Calculated properties

- inward diffusion of B at the C49-TiSi2(021) surface terminated by Si, axes a < c < b, 1.2 B atoms/nm², from its most stable site on the surface to that up to 2.37 Å deep: rev-vdW-DF2 + harmonic transition-state theory (remark: not checked against measurements; the real surface would probably be partly covered by its own adatoms; the saddle leads to a state with a displaced host atom) lg(k/s⁻¹) at 200 °C -2.0, lg(k/s⁻¹) at 300 °C 0.7, lg(k/s⁻¹) at 400 °C 2.5
- interstitial O near the a-ZrO2/a-Al2O3 interface, 2.7 Å into the amorphous Al2O3 from interface 1, bonded to 1 Al + 1 O at charge +2, bonded to 2 Al + 1 Zr at charge -2: DFT-HSE06 (remark: one site in one model; its depth differs with its charge) total spin moment in charge state -2 0.00 μ_B, shortest bond length of the O atom, to Al, charge state -2 1.872 Å, q_IAO(O), charge state -2 -0.88 e
- 4H-SiC, titanium atom occupying a carbon lattice site (Ti_C), 4H polytype, hexagonal (h) C site, charge +1, 1 unpaired electron, Ti relaxed off the site, like an interstitial beside a vacancy: HSE06 (partly with r2SCAN force constants) + T-matrix (remark: not checked against measurements; the defect's scattering is probably a little low; a charged defect's resonance can depend on the cell's size; leaves out scattering by the defect's spin or reorientation; from a small supercell, whose images affect the defect strongly) lowest phonon resonance frequency (sharp or broad resonance) in the scattering phase shifts 5.2 THz
- the reaction HCOOH* → COOH* + H* on Ru(10-15) precovered with 1.8 (Cp) per nm², 1.69 nm² cell: r2SCAN+rVV10//rev-vdW-DF2 (remark: the same calculation in rev-vdW-DF2 missed its lab check on clean surfaces' barriers; any barrier to entering the layer is left out; no saddle, as the path falls straight to the products) peak energy of the proposed reaction pathway with respect to the gaseous reactant -1.42 eV
- amorphous mixed oxide of indium, gallium and zinc in the atomic proportions 2:1:1, In atom (bonded to 6 O at 2.05 to 2.53 Å), defect-free, quenched sample 8: r2SCAN with semicore states (remark: such values missed their lab check, which had only other elements; a learned potential made the glass) ¹¹⁵In quadrupolar coupling constant C_Q 396 MHz
- aqueous conversion of [La(C6H5O2)(H2O)7]²⁺ (dodecahedral, singlet, ligand bound by 1 phenolic O, protonated at phenolic O) to [La(C6H5O2)(H2O)6]²⁺ (square antiprismatic, singlet, ligand bound by 1 phenolic O and 1 phenolic OH, protonated at coordinated phenolic O), balanced by liquid water; ligand, in any protonation state: catecholate: ωB97M-V/SMD//B3LYP-D4 with 12 explicit outer waters and a learned potential's vibrations (remark: not checked against measurements; unsure by about 10 kJ/mol) standard free energy change ΔG° at 25 °C 6.0 kJ/mol
- Ir(hfac)(CO)2 adsorbed on Ir(111) precovered with 5.0 O per nm², 1.61 nm² cell, hfac: hexafluoroacetylacetonate: rev-vdW-DF2 (remark: this method missed its lab check on clean surfaces) E_ad (negative = bound) -2.40 eV, ΔΔE_ads vs. clean surface (positive = weaker binding) 0.45 eV
- a single Hf adatom on bare AlN(10-10): r2SCAN+rVV10 (remark: this method missed its lab check on metal adatoms; one such structure, met by chance) E_ads (free-atom reference) after it has entered or rearranged the surface -6.100 eV